Calculated properties

According to r2SCAN+rVV10 shifted to the HSE06 gap, TlCdPS4 (P21/m) has a refractive index at 589 nm (nearly perpendicular to the bc plane) of 2.63, a refractive index at 589 nm (along b) of 2.64 and a refractive index at 589 nm (at 9° from c) of 2.78.

At the r2SCAN shifted to the HSE06 gap level, Sr<sub>2</sub>PtO<sub>4</sub> (Pbam) shows a refractive index at 589 nm (along a) of 2.17, a refractive index at 589 nm (along b) of 2.13 and a refractive index at 589 nm (along c) of 2.38.

According to r2SCAN shifted to the HSE06 gap, topaz-type Al<sub>2</sub>GeO<sub>4</sub>F<sub>2</sub> has a refractive index at 589 nm (along a) of 1.63, a refractive index at 589 nm (along b) of 1.64 and a refractive index at 589 nm (along c) of 1.63.

According to r2SCAN+rVV10 shifted to the HSE06 gap, Ca<sub>6</sub>SbAs<sub>3</sub> (Cmc2<sub>1</sub>) has a refractive index at 589 nm (along a) of 3.19, a refractive index at 589 nm (along b) of 3.21 and a refractive index at 589 nm (along c) of 3.49.

At the r2SCAN+rVV10 shifted to the HSE06 gap level, CsAgSnBr6 (P312) shows a refractive index at 589 nm (across c) of 1.88 and a refractive index at 589 nm (along c) of 1.85.

At the r2SCAN shifted to the HSE06 gap + SOC level, Sr<sub>5</sub>Bi<sub>3</sub>H (I4/mcm) shows a refractive index at 589 nm (across c) of 3.67 and a refractive index at 589 nm (along c) of 3.73.

According to r2SCAN shifted to the HSE06 gap, K5BaH7 (Cmcm) has a refractive index at 589 nm (along a) of 1.71, a refractive index at 589 nm (along b) of 1.69 and a refractive index at 589 nm (along c) of 1.68.

According to r2SCAN+rVV10 shifted to the HSE06 gap, C24H12Br2F8N6O2 (P-1) has a refractive index at 589 nm (at 49° from c) of 1.52, a refractive index at 589 nm (at 34° from a) of 1.86 and a refractive index at 589 nm (at 44° from c) of 2.35.

At the r2SCAN shifted to the HSE06 gap level, Li<sub>4</sub>ZnN<sub>3</sub>H<sub>3</sub> (Imm2) shows a refractive index at 589 nm (along a) of 2.01, a refractive index at 589 nm (along b) of 1.96 and a refractive index at 589 nm (along c) of 1.88.

At the r2SCAN shifted to the HSE06 gap level, NaVWO<sub>6</sub> (Cm) shows a refractive index at 589 nm (along b) of 2.00, a refractive index at 589 nm (along c) of 2.02 and a refractive index at 589 nm (perpendicular to the bc plane) of 2.24.

At the r2SCAN shifted to the HSE06 gap level, barium bromate (Ba(BrO<sub>3</sub>)<sub>2</sub>) (Fdd2) shows a refractive index at 589 nm (along a) of 1.79, a refractive index at 589 nm (along b) of 1.80 and a refractive index at 589 nm (along c) of 1.70.

At the r2SCAN+rVV10 shifted to the HSE06 gap level, Ag2SiTe3 (Cc) shows a refractive index at 589 nm (at 12° from c) of 3.36, a refractive index at 589 nm (along b) of 3.36 and a refractive index at 589 nm (at 28° from a) of 3.62.